Computed values

At the r2SCAN+rVV10 level, the reaction [C2H3O2]* + Mo(CO)6 → [C2H3O2]Mo(CO)5* + CO at a full inhibitor layer of acetic acid (bound by AcOH + OH* → C2H3O2* + H2O; 5.4 per nm²) on amorphous Al2O3 with 7.2 OH per 100 Å² of surface (1.11 nm² cell) (remark: one patch of a glass that a learned potential made; the reference layer relaxed to a lower form; the slab has a lower form) shows a Mo–O distance between the reacting atoms in the transition state of 2.80 Å and a Mo–C distance between the reacting atoms in the transition state of 3.00 Å.
At the r2SCAN+rVV10 level, the reaction [C5HF6O2]* + MoO2Cl2 → Cl* + [C5HF6O2]MoO2Cl* at a full inhibitor layer of hexafluoroacetylacetone (enol) (bound by Hhfac → C5HO2F6* + ½ H2; 2.8 per nm²) on TiN (100), bare (1.78 nm² cell) (remark: its electronic state is in doubt) shows a Mo–O distance between the reacting atoms in the transition state of 2.18 Å, a Cl–Ti distance between the reacting atoms in the transition state of 2.34 Å and a Mo–Cl distance between the reacting atoms in the transition state of 2.97 Å.